[r²SCAN] PdAu2Sn4 (#166): main component Vzz of the EFG tensor at Pd = -5.15 ×10²¹ V/m², electric field gradient asymmetry η at the palladium nucleus = 0.03, magnitude of the Pd quadrupole coupling constant = 82.2 MHz, highest nuclear quadrupole resonance frequency of palladium = 24.6 MHz
[r²SCAN] BiBO3 (#14): main component Vzz of the EFG tensor at Bi = -34.9 ×10²¹ V/m², electric field gradient asymmetry η at the bismuth nucleus = 0.14, magnitude of the Bi quadrupole coupling constant = 356 MHz, highest nuclear quadrupole resonance frequency of bismuth = 59.2 MHz, main component Vzz of the EFG tensor at B = 3.10 ×10²¹ V/m², electric field gradient asymmetry η at the boron nucleus = 0.03
[r2SCAN+U+rVV10] Rb2WBr5Cl (#42): main component Vzz of the EFG tensor at Rb = 1.28 ×10²¹ V/m², electric field gradient asymmetry η at the rubidium nucleus = 0.13, magnitude of the Rb quadrupole coupling constant = 4.12 MHz, highest nuclear quadrupole resonance frequency of rubidium = 2.06 MHz, main component Vzz of the EFG tensor at W = -25.5 ×10²¹ V/m², electric field gradient asymmetry η at the tungsten nucleus = 0.32
[r²SCAN] Pu6P5Cl (C2/m): main component Vzz of the EFG tensor at Cl = 0.21 ×10²¹ V/m², electric field gradient asymmetry η at the chlorine nucleus = 0.83, magnitude of the Cl quadrupole coupling constant = 0.409 MHz, highest nuclear quadrupole resonance frequency of chlorine = 0.227 MHz